## a-In-Ga-O (cation ratio In:Ga = 1:1), O atom (bonded to 1 In and 2 Ga; 2.92 Å from the defect) at an O vacancy holding one H (charge +1; as H on metal; the missing O was bonded to 1 In and 2 Ga; nearest metals Ga at 1.9 Å, Ga at 1.9 Å, In at 2.4 Å, In at 3.4 Å and Ga at 3.5 Å)
HSE06 on r2SCAN geometries results
remark: such values missed their lab check; a learned potential made the glass
¹⁷O C_Q: 5.47 MHz